W₂CoIrSi₂ (R3̄m), constrained to the W₂CoNiSi₂ lattice
functional: HSE06
computed band gap: 0.00 eV

Sn2Ge2SeTe3 (Pm)
functional: HSE06
computed band gap: 0.71 eV

CsAs₄N₃O₆ (P6/mmm)
functional: HSE06
computed band gap: 3.88 eV

Cu₅Sn (R32), under +0.75% shear between [11̄00] and [0001]
functional: optB88-vdW
computed band gap: 0.00 eV
expt.: unstrained Cu5Sn (phase not stated): band gap 0 eV (metallic, no gap)

ZrTeF₂ (Pmmn)
functional: PBEsol
computed band gap: 0.20 eV

Hf₂PdNiSi₄ (Pm)
functional: LDA
computed band gap: 0.00 eV

FePbGe (Ima2)
functional: PBEsol
computed band gap: 0.00 eV

Pd₃Co₂ (Cmmm), parallel spin alignment
functional: LDA
computed band gap: 0.00 eV

GaSb (Pa-3), -1.6% biaxial strain in the (111) plane
functional: r²SCAN
computed band gap: 0.00 eV
expt.: unstrained GaSb (sphalerite, F-43m): band gap 0.72 eV

Ba₄Sn₂As₅ (P2/m)
functional: AM05
computed band gap: 0.00 eV

NiAgGa₄ (P4/mmm), -3% [001] uniaxial strain
functional: HSE06
computed band gap: 0.00 eV

MnFe₂Ni₅ (Cmmm)
functional: LDA (VWN)
computed band gap: 0.00 eV